Calculated properties

When ZrPt2S6 (space group C2/m) is calculated with r2SCAN+D3(BJ), the directionally averaged hole effective mass (harmonic mean) is 1.880 m_e.
We ran DFT (PBEsol) on lithium niobate-type MgTiO3 and found that its directionally averaged hole effective mass (harmonic mean) is 1.872 m_e, its arithmetic mean of the Voigt and Reuss shear moduli is 84.05 GPa, its Young's modulus (Voigt–Reuss–Hill average) is 216.6 GPa, its stiffness matrix element C11 is 318.5 GPa and its stiffness matrix element C12 is 128.3 GPa.
We ran HSE06 hybrid DFT on Zn2Sn2P2BiSb (space group P1) and found that its directionally averaged hole effective mass (harmonic mean) is 0.117 m_e and its energy of mixing ΔE_mix (reference states: ZnSnPSb and ZnSnPBi, both in space group Cc) is 0.996 meV per atom.
When ZrTeS4 (space group P2/m) is calculated with optB86b-vdW, the directionally averaged hole effective mass (harmonic mean) is 0.209 m_e.
When In2Ga2Al2PN5 (space group C2) is calculated with r2SCAN meta-GGA (remark: doubtful), the directionally averaged hole effective mass (harmonic mean) is 0.877 m_e.
When MnSn2O2Cl2 (space group C2/m) is calculated with vdW-DF-cx (remark: not the ground state), the directionally averaged hole effective mass (harmonic mean) is 1.692 m_e and the maximum spin magnetic moment on a single atom is 4.526 Bohr magnetons.
We ran r2SCAN meta-GGA on ScInN2 (space group Pmc21) and found that its directionally averaged hole effective mass (harmonic mean) is 1.617 m_e, its arithmetic mean of the Voigt and Reuss shear moduli is 47.29 GPa, its Young's modulus (Voigt–Reuss–Hill average) is 127.7 GPa, its polycrystalline Poisson's ratio ν (Hill average) is 0.350, its longitudinal sound speed in the polycrystalline material is 6.279 km s⁻¹ and its aggregate shear-wave velocity V_S is 3.018 km s⁻¹.
When alpha-Zn2SiO4 is calculated with r2SCAN meta-GGA, the directionally averaged hole effective mass (harmonic mean) is 2.889 m_e.
We ran revTPSS on ordered LiAlSe0.5S1.5 (space group C2) (remark: doubtful) and found that its directionally averaged hole effective mass (harmonic mean) is 0.736 m_e.
When CaMg5Se6 (space group C2/m) is calculated with DFT-LDA, the directionally averaged hole effective mass (harmonic mean) is 0.343 m_e.
We ran r2SCAN meta-GGA on RbBrF2 (space group R-3m) and found that its directionally averaged hole effective mass (harmonic mean) is 2.880 m_e.
We ran r2SCAN meta-GGA on NaS (space group I4/mmm) (remark: doubtful) and found that its directionally averaged hole effective mass (harmonic mean) is 1.098 m_e.
We ran r2SCAN meta-GGA on TlAsSe3 (space group P21) and found that its directionally averaged hole effective mass (harmonic mean) is 0.634 m_e.
When P2WO8 (space group P-3m1) is calculated with r2SCAN meta-GGA (remark: doubtful), the directionally averaged hole effective mass (harmonic mean) is 6.113 m_e.
When Fr2Zn2Te3 (space group C2/m) is calculated with r2SCAN meta-GGA (remark: doubtful), the directionally averaged hole effective mass (harmonic mean) is 0.922 m_e.
We ran vdW-DF3-opt1 on BaTaNO2 (space group Imma) and found that its directionally averaged hole effective mass (harmonic mean) is 0.268 m_e.
We ran HSE06 hybrid DFT on BeZnCuGaS4 (space group I-4) and found that its directionally averaged hole effective mass (harmonic mean) is 0.549 m_e, its highest Γ-point phonon frequency of the simulation cell is 524.5 cm^-1 and its energy of mixing ΔE_mix (reference states: Be2CuGaS4 and Zn2CuGaS4, both in space group I-42m) is -3.626 meV per atom.
When CsClF (space group I4/mmm) is calculated with HISS (remark: doubtful), the directionally averaged hole effective mass (harmonic mean) is 5.292 m_e.
We ran optPBE-vdW on Cs2KMoCl6 (space group Fm-3m) and found that its directionally averaged hole effective mass (harmonic mean) is 3.420 m_e and its maximum spin magnetic moment on a single atom is 2.438 Bohr magnetons.
We ran DFT (PBEsol) on K2NiF4-type Ba2SnO4 and found that its directionally averaged hole effective mass (harmonic mean) is 1.699 m_e.
When NaSnF2Cl (space group P21/m) is calculated with vdW-DF3-opt2 (remark: doubtful), the directionally averaged hole effective mass (harmonic mean) is 1.494 m_e.
When Rb2SrSn2Se4 (space group C2/m) is calculated with rev-vdW-DF2 (remark: doubtful), the directionally averaged hole effective mass (harmonic mean) is 0.567 m_e.
We ran r2SCAN+D3(BJ) on Y2STeSe (space group Cm) and found that its directionally averaged hole effective mass (harmonic mean) is 1.200 m_e and its energy of mixing ΔE_mix (reference states: Y2SSe2 and Y2STe2, both in space group R3m) is 15.83 meV per atom.
When Ba2BiI (space group R-3m) is calculated with r2SCAN meta-GGA, the directionally averaged hole effective mass (harmonic mean) is 0.624 m_e.